gas-phase reaction MoCl6 → MoCl5 + Cl | PBE0-D3(BJ) | Mo-Cl distance to the leaving ligand in the reactant: 2.279 Å | total Wiberg-Mayer bond order to the leaving ligand: 0.94 | relaxed force constant of the bond that breaks: 202 N/m | Bader charge on the leaving ligand in the reactant: -0.39 e | electronic dissociation energy to unrelaxed fragments: 231 kJ/mol
gas-phase reaction MoFCl4 → MoFCl3 + Cl | PBE0-D3(BJ) | Mo-Cl distance to the leaving ligand in the reactant: 2.291 Å | total Wiberg-Mayer bond order to the leaving ligand: 0.88 | relaxed force constant of the bond that breaks: 220 N/m | Bader charge on the leaving ligand in the reactant: -0.47 e | electronic dissociation energy to unrelaxed fragments: 271 kJ/mol